DFT results

La$_3$AgGeS$_7$ (P6$_3$), (11$\bar{2}$0)-oriented surface, a half-occupied layer of Ag$_2$Ge$_2$S$_2$ termination above S, from the bulk band edges by r2SCAN meta-GGA → electron affinity (EA) 3.50 eV
MgSn$_2$O$_3$ (Pnma), (001)-oriented surface, O termination above MgSn, from the bulk band edges by r2SCAN meta-GGA → electron affinity (EA) 3.09 eV
Rb3Tm2Cu4Br13 (Pn-3), (100) surface, ending in Br (out of Rb3Br5) over 2 Cu, from the bulk band edges by r²SCAN+rVV10 (remark: 4f levels left out) → electron affinity (EA) 3.23 eV
SiP (R-3m), (0001) surface, ending in P over Si, from the bulk band edges by HSE06 hybrid DFT → electron affinity (EA) 4.17 eV
Ba(NO3)Cl (Pnma), (001) surface, ending in O over N, from the bulk band edges by HSE06 hybrid DFT → electron affinity (EA) 2.87 eV
NaInI$_4$ (sodium tetraiodoindate) (P2$_1$/c), (001)-oriented surface, I termination above I and Na, from the bulk band edges by HSE06 hybrid DFT → electron affinity (EA) 3.59 eV
LaYO$_2$(O$_2$) (Cm), (010)-oriented surface, LaYO2(O2) termination above LaYO2(O2), from the bulk band edges by HSE06 hybrid DFT → electron affinity (EA) -0.06 eV
ordered Ge$_{0.3125}$Si$_{0.6875}$ (Cm), (001)-oriented surface, a half-occupied layer of Ge termination above Ge and Ge, from the bulk band edges by HSE06 hybrid DFT → electron affinity (EA) 3.67 eV
Ba2VN3 (Cmce), (021) surface, ending in Ba over N, Ba, N, V, N and BaN2, from the bulk band edges by r2SCAN meta-GGA → electron affinity (EA) 0.44 eV
Ba2InNbO6 (Fm-3m), (100) surface, ending in InNbO4 over O, from the bulk band edges by HSE06 hybrid DFT → electron affinity (EA) 1.74 eV
Cu$_2$GaAlSe$_4$ (I$\bar{4}$), (101)-oriented surface, Cu termination above Se, Cu, Se and Ga, from the bulk band edges by r2SCAN meta-GGA → electron affinity (EA) 4.07 eV
Bi$_3$AsTe$_3$ (P2$_1$/m), (001)-oriented surface, BiAsTe termination above Bi, from the bulk band edges by HSE06 hybrid DFT → electron affinity (EA) 4.51 eV